Simulation summary

1. amorphous-phase Ga2O3, O atom (bonded to 3 Ga; 2.91 Å from the defect) at interstitial H (charge -1; as a hydroxyl; nearest metals Ga at 2.4 Å, Ga at 2.5 Å, Ga at 2.5 Å, Ga at 2.6 Å and Ga at 2.9 Å): r2SCAN meta-GGA (remark: not checked against measurements; a learned potential made the glass; metals trap two of the electrons, and in HSE06 such forms are almost never as stable as charge +1; without the cell's charged background, about 0.2 eV higher per unit of positive charge; with the core hole its sign may differ) initial-state chemical shift of the O 1s binding energy from its mean in the defect-free film 0.44 eV, change in the atom's initial-state O 1s binding energy on introducing the defect -0.18 eV
2. ionizing collision of an electron with a free MoO2Br molecule producing MoO2 + Br⁺ + 2e: PBE0-D3(BJ)//ωB97X-D3(BJ) (remark: not checked against measurements) thermochemical onset at 0 K 15.67 eV
3. one Rh atom on free-standing monolayer 1T-ZrS2 with one S vacancy in the upper face: RPBE on r²SCAN+rVV10 geometries (remark: not checked against measurements) activation energy for passing through the sheet from above, starting from the landing site 1.21 eV, through-sheet diffusion barrier from below, starting at the landing site 1.92 eV
4. reaction SiHN(CH3)2* → SiN(CH3)2* + H* on Si-terminated ZrSi2(021) (axes c < a < b): RPBE//rev-vdW-DF2 (remark: not checked against measurements) energy of reaction with all species adsorbed separately -0.68 eV